GFN1-xTB (tight binding) run on Sn4SiGe3 [Cm] finished: frequency of the lowest Γ-point optical mode (negative values denote imaginary frequencies) = 17.94 cm^-1
r2SCAN run on Sn2MnO4 [P42/mbc] (remark: not the ground state) finished: frequency of the lowest Γ-point optical mode (negative values denote imaginary frequencies) = 38.29 cm^-1